DFT results

Crystal  Symmetry  System  Functional  Remark  Maximum local spin moment [Bohr magnetons]
MnCa2SbO6  No. 12  -  TASK  not the ground state  3.843
CoSrNa2O4  No. 82  (100) slab, 8.5 Å film  DFT (PBEsol)  -  1.914
Tb2Ba3O5Cl2  No. 139  Lu_Tb, 1 in 4  DFT (PBEsol)  doubtful: the run may have ended in a false, metastable or unconverged electronic or spin state  5.779
AgCN4H4  No. 2  V_H^× (site 4 of 4), 40-atom cell  HSE06+D3(BJ)  doubtful: differences from other cells or methods may come from unequal k-meshes, smearings or other settings  0.201
RuTaO4  No. 109  (110) slab, 9.6 Å film  r2SCAN meta-GGA  -  0.777
Co2FeAl  Fm-3m  Cd substituting for Al, 1 in 8  HSE06 hybrid DFT  -  3.224
ordered BaSe0.25Te0.75  No. 47  V_Ba^× (site 3 of 3), 32-atom cell  DFT-LDA  -  0.002
LiTbSe2  R-3m  -  HSE06 hybrid DFT  -  5.904